Computed values

amorphous In-Zn oxide (In:Zn = 1:5), O atom (bonded to 1 In and 3 Zn; 3.35 Å from the defect) at an O vacancy holding one H (charge -1; as H on metal; the missing O was bonded to 2 In and 1 Zn; nearest metals In at 1.7 Å, Zn at 1.8 Å, In at 2.6 Å, Zn at 2.8 Å and In at 3.0 Å); LAK on r2SCAN geometries (remark: such values missed their lab check; a learned potential made the glass; it may ionize in a larger cell; metals trap two of the electrons, and in HSE06 such forms are almost never as stable as charge +1); quadrupole coupling C_Q of ¹⁷O: -2.45 MHz
reaction cyclo[CCH₂CHCHCHCH₂CH₂CH]* → cyclo[CCHCH₂CH₂CHCHCHCH]* + H* on Al/Cu-terminated θ-CuAl₂(101); rev-vdW-DF2; C-H distance in the transition state (breaking bond): 1.72 Å; magnitude of the transition state's imaginary frequency (rigid slab): 891 cm-1; net Bader charge on the adsorbate in the transition state: -1.68 e; zero-point correction to the forward barrier: -0.20 eV
trisilylamine adsorbed on chlorinated rutile TiO2(110), with 2.6 terminal Cl and 2.6 bridging Cl per nm², coverage 0.87 × 10¹⁴ cm⁻², molecular state; rev-vdW-DF2//r2SCAN+rVV10 (remark: not checked against measurements; depends on the slab's thickness; at best metastable, as a reacted form is lower in r2SCAN+rVV10); adsorption energy (negative if bound): -0.79 eV
the gas-phase ligand exchange NbH3Cp2 + AlCl3 → NbH2Cp2Cl + AlHCl2; ωB97M-V//ωB97X-D3(BJ); Eckart tunneling factor at the highest transition state (100 °C): 1; Eckart tunneling factor at the highest transition state (200 °C): 1; Eckart tunneling factor at the highest transition state (300 °C): 1; Eckart tunneling factor at the highest transition state (400 °C): 1
Ta(CH3O)4(NH) adsorbed on N-terminated ε-TaN(10-11); RPBE//rev-vdW-DF2 (remark: the same calculation in rev-vdW-DF2 missed its lab check); formation energy (against Ta(s), CH4(g), H2O(g), NH3(g) and H2(g)): 0.29 eV
Ti (space group P6₃/mmc), solute La atoms; PBEsol on r2SCAN geometries (remark: the same calculation in r2SCAN missed its lab check on differences between solutes); equilibrium activation energy of diffusion by vacancies, from its most stable site: 2.30 eV
monoclinic HfO₂ (space group P2₁/c), defect pair of hafnium-site niobium and hafnium-site barium (Nb_{Hf}–Ba_{Hf}), charge 0, spin 1/2, about C1 symmetry, nucleus: Hf with 7 O at 2.00 to 2.77 Å, 2.77 Å from the atom with the most spin; HSE06 (remark: this charge is never the stable one); net spin on the atom (in its Voronoi cell): -0.010 electrons; net p spin on the atom (in its PAW sphere): -0.001 electrons; net d spin on the atom (in its PAW sphere): -0.009 electrons
antipolar Pbca phase of Hf₀.₅Zr₀.₅O₂, lattice-matched to the polar phase's (101) plane under +2% biaxial strain, own minimum-energy orientation, cation disorder from a single Hf₁₆Zr₁₆O₆₄ SQS; r2SCAN+rVV10 (remark: not checked against measurements); energy relative to the polar Pca21 film: -7.9 meV per formula unit